Simulation summary

[GFN1-xTB (tight binding)] triclinic As2Ga5InP4 (No. 1): longitudinal wave velocity of the polycrystalline aggregate = 5.066 km/s, transverse sound velocity vt of the polycrystalline aggregate = 2.773 km/s, Debye temperature from elastic wave velocities = 322.8 K
[PET-OMAD-S (machine-learned potential)] monoclinic Al2GaIn3Sb6 (No. 5): longitudinal wave velocity of the polycrystalline aggregate = 3.810 km/s, transverse sound velocity vt of the polycrystalline aggregate = 2.116 km/s, Debye temperature from elastic wave velocities = 221.8 K
[GGA-PBEsol] monoclinic As4Ga3In3Sb2 (No. 8): longitudinal wave velocity of the polycrystalline aggregate = 4.085 km/s, transverse sound velocity vt of the polycrystalline aggregate = 2.259 km/s, Debye temperature from elastic wave velocities = 248.7 K
[GGA-PBEsol] cubic ordered Sn0.375Si0.125Ge0.5 (No. 215): longitudinal wave velocity of the polycrystalline aggregate = 4.453 km/s, transverse sound velocity vt of the polycrystalline aggregate = 2.582 km/s, Debye temperature from elastic wave velocities = 286.0 K